Computed values

crystal & space group & case & method & remark & result \\
\hline
Ta2VC3 & P-3m1 & (10-10) surface, 8.1 Å film & MACE-MPA-0 (machine-learned potential) & - & surface energy γ 2.74 J m-2 \\
HFeSe2(010) slab & Pnnm & d_slab = 5.9 Å & PBE & - & separation of the closest pair of atoms 1.525 Å \\
Bi3SbTe6 & Pm & - & PBE+D3(BJ) & - & V/N 33.0 A^3/atom \\
211 MAX phase vanadium aluminum carbide & - & neutral missing vanadium atom, 32-atom supercell & vdW-DF-cx & - & D(E) averaged from about 0.4 eV below to about 0.4 eV above E_F 0.550 states/eV per atom \\
MoSTe & - & neutral missing Te atom in a sheet, 36-atom simulation cell, biaxially strained in-plane by +1% & HSE06 & doubtful & VBM depth below vacuum 4.81 eV \\
YRu3B2 & P6/mmm & neutral Ru-on-Y antisite, 36-atom cell & r2SCAN & - & D(E) averaged from about 0.4 eV below to about 0.4 eV above E_F 0.609 states/eV per atom \\
In4Al3GaS4Se4 & Pm & - & PBE+D3(BJ) & - & m_h* (harmonic average over directions) 0.329 m_0; excess enthalpy over a mechanical mixture of Pm InGaSSe and Pm InAlSSe -1.471 meV atom⁻¹ \\
TaTiMo10 & I4/mmm & - & PBE & - & D(E) averaged from about 0.4 eV below to about 0.4 eV above E_F 0.583 states/eV per atom; excess enthalpy over a mechanical mixture of P4/mmm TiMo5 and P4/mmm TaMo5 -5.158 meV atom⁻¹ \\
AlAs (aluminum arsenide) & - & (110) film, approx. thickness 14 Å, Sb instead of the outermost As & HSE06@PBE & - & VBM depth below vacuum 5.08 eV \\
TiWCP & P-6m2 & neutral missing C atom, 32-atom supercell & PBE & - & D(E) averaged from about 0.4 eV below to about 0.4 eV above E_F 0.378 states/eV per atom \\
Ag2TiWO6 & R3 & - & PBEsol & - & calculated energy gap 1.39 eV \\
KI (potassium iodide) & - & (001) film, approx. thickness 10 Å, Cs instead of the outermost K & PBE+D3(BJ) & - & VBM depth below vacuum 4.47 eV \\